Simulation summary

gaseous SiHF2, name: difluorosilyl radical by r2SCAN-D4//ωB97X-D3(BJ) (remark: not checked against measurements) → IE_v 9.75 eV, vertical electron affinity EA_v 0.88 eV, first VDE of the corresponding monoanion 2.06 eV